Simulation summary

[HSE06 hybrid DFT] LaPdHgGa2 (I-4m2): E_f = -0.71 eV atom⁻¹
[MS-PBEl] Sr2Au (Pnnm): E_f = -0.55 eV atom⁻¹
[WC] trigonal InAl2PN2 (P3m1) (remark: doubtful: it includes the strain energy of another functional's geometry): E_f = -0.66 eV atom⁻¹
[r2SCAN meta-GGA] triclinic Cu2InAlSSe3 (P1): E_f = -0.69 eV atom⁻¹